Simulation summary

- MoOF₃/Mo(110): detailed balance with unit sticking on RPBE//rev-vdW-DF2 (remark: the same calculation in rev-vdW-DF2 missed its lab check on binding energies) common logarithm of the desorption rate coefficient k_des in s⁻¹ at 200 °C -10.7, common logarithm of the desorption rate coefficient k_des in s⁻¹ at 300 °C -5.5, common logarithm of the desorption rate coefficient k_des in s⁻¹ at 400 °C -1.9